First-principles data

When an O atom (bonded to 1 In, 2 Ga and 1 Zn; 2.65 Å from the defect) at an O vacancy (charge 0; the missing O was bonded to 2 In and 2 Zn; nearest metals Zn at 1.5 Å, Zn at 1.9 Å, In at 1.9 Å, In at 2.4 Å and Ga at 3.5 Å) in amorphous InGaZnO₄ quenched at 270 K/ps is calculated with HSE06 on r2SCAN geometries (remark: such values missed their lab check; a learned potential made the glass), the ¹⁷O QCC (C_Q) is 2.37 MHz.